Computed values

compound; symmetry; functional; formation energy [eV/atom]
ZnGa2GeN4; I-42m; HSE; -0.40
ThPaSbTe; F-43m; r²SCAN+rVV10; -0.92